Compound	Symmetry	Functional	Remark	Result
Y2Ir2Co	Immm, #71	PBEsol+SOC	-	density of states within about 0.2 eV of the Fermi level 1.040 states/eV per atom; largest spin moment on one atom 1.140 μB; largest orbital moment on one atom, in size 0.114 μB
WAu5Pd2	Fmmm, #69	DFT-r2SCAN	-	density of states within about 0.2 eV of the Fermi level 0.618 states/eV per atom
DyCu2Pb2	I4/mmm, #139	BEEF-vdW	doubtful	density of states within about 0.2 eV of the Fermi level 1.281 states/eV per atom
Ni2Cu3In5	P3m1, #156	DFT-PBEsol	-	density of states within about 0.2 eV of the Fermi level 0.521 states/eV per atom